Computed values

compound & space group & case & theory & remark & ΔE$_f$ [eV/atom] \\
\hline
Sr$_6$AsPSb$_2$ & Pmm2 & - & DFT-PBEsol & - & -1.07 \\
InGeTe$_3$ & P$\bar{3}$1m & two-dimensional crystal, 1 monolayer & HSE06+D3(BJ) & doubtful: it includes the strain energy of another functional's geometry & -0.09 \\
TiMo$_4$ & R$\bar{3}$m & - & PET-OMat-S (machine-learned potential) & - & -0.13 \\
MnNi$_3$Ga & C2/c & - & DFT-HSE06 & doubtful: it includes the strain energy of another functional's geometry & -0.29 \\
Sc$_4$GaC$_2$Bi & P$\bar{6}$m2 & - & r²SCAN+D3(BJ) & - & -0.78 \\
CeO & Fm-3m & - & SevenNet-l3i5 (machine-learned potential) & - & -2.89 \\
AuCNS & C2/c & - & DFT-HSE06 & - & 0.26 \\
BaSrZn$_4$AlSn$_3$ & I2$_1$2$_1$2$_1$ & - & DFT-HSE06 & - & -0.39 \\